Computed values

WC predicts that orthorhombic potassium silver antimonide (K2AgSb) in Cmcm, No. 63 (uniaxial [100] strain of -2.25%) has a strain energy of 2.099 meV per atom and a tension-positive uniaxial stress of -0.937 GPa.